1. Zn2MgCl6 (No. 12): revM11 computed minimum direct band gap 11.54 eV
2. SiSeS (No. 115), same cell size and shape as GeSeS: rev-vdW-DF2 computed minimum direct band gap 0.568 eV